Computed values

* KMoBr6 (space group C2/c): r²SCAN+U+rVV10 site moments (Mo) 1.27 μB
* Cs2AmCl6 (space group I4/mmm): r²SCAN+rVV10 site moments (Am) 5.07 μB